formula  symmetry  theory  result
W3Mo2N5  P-6m2  PET-MAD-S 1.6 (machine-learned potential)  second-order elastic constant C44 75.27 GPa; isotropic Poisson ratio (VRH) 0.336; longitudinal sound velocity v_l (polycrystalline) 5.938 km/s; transverse wave speed c_T in a polycrystalline solid 2.954 km/s; Debye temperature Θ_D from the average sound velocity 456.3 K
Ge1 S1 Se1  P3m1  LDA  second-order elastic constant C44 11.61 GPa; isotropic Poisson ratio (VRH) 0.286
S2 Se1 Te1 Zn4  P3m1  Stillinger-Weber (force field)  second-order elastic constant C44 28.38 GPa
Sr3Nb2HfO9  P-3m1  SevenNet-l3i5 (machine-learned potential)  second-order elastic constant C44 90.65 GPa
Co1 Fe1 Mn1 Ni9  P4mm  PET-OMat-S (machine-learned potential)  second-order elastic constant C44 131.1 GPa; isotropic Poisson ratio (VRH) 0.276; longitudinal sound velocity v_l (polycrystalline) 5.845 km/s; transverse wave speed c_T in a polycrystalline solid 3.254 km/s; Debye temperature Θ_D from the average sound velocity 484.4 K
Nb4 Se3  R-3m  GFN1-xTB (tight binding)  second-order elastic constant C44 19.16 GPa; isotropic Poisson ratio (VRH) 0.313; longitudinal sound velocity v_l (polycrystalline) 3.116 km/s; transverse wave speed c_T in a polycrystalline solid 1.625 km/s; Debye temperature Θ_D from the average sound velocity 204.1 K
Cd1 Se1 Si1 Te2  R3m  LDA  second-order elastic constant C44 9.80 GPa
Co2AlCu  P-6m2  EAM (force field)  second-order elastic constant C44 41.59 GPa; isotropic Poisson ratio (VRH) 0.336; longitudinal sound velocity v_l (polycrystalline) 4.905 km/s; transverse wave speed c_T in a polycrystalline solid 2.438 km/s; Debye temperature Θ_D from the average sound velocity 352.8 K